Calculated properties

According to r2SCAN+rVV10, the reaction Y-O-H* + ZrCl4 → Y-O-ZrCl3* + HCl (next cycle's ligand exchange; following O-H* + YCp3 → O-Y(C5H5)2* + CpH and then O-Y(C5H5)2* + H2O → O-Y(C5H5)(OH)* + CpH and then O-Y(C5H5)(OH)* + H2O → O-Y(OH)2* + CpH; the grafted Y is bonded to three O and one OH of the surface) on α-cristobalite SiO2(101) with 4.9 single silanols per nm² (1.63 nm² cell) (remark: not checked against measurements; a surface group had already gained or lost an atom, unlike in the equation; includes a rearrangement of the surface; the starting fragment isn't quite the equation's) has an adsorption energy before reaction (negative if bound) of -2.55 eV.